First-principles data

[r2SCAN+D3(BJ)-ATM] LiGaSTe (Cc, No. 9) (remark: doubtful: it includes the strain energy of another functional's geometry): formation energy = -0.97 eV/atom
[PBEsol] SnGe3Si2N8 (R-3m, No. 166) (remark: doubtful: two programs disagree under PBEsol): formation energy = -0.27 eV/atom
[PBEsol] sodium cadmium iodide Na2CdI4 (Cmmm, No. 65): formation energy = -1.13 eV/atom
[LDA] Sn2PtS3Se3 (P3m1, No. 156) (remark: doubtful: it includes the strain energy of another functional's geometry): formation energy = -0.41 eV/atom